Computed values

ordered Bi2S0.5Te2Se0.5 [Cm, #8] | rev-vdW-DF2 | volume per atom 32.4 Å³ per atom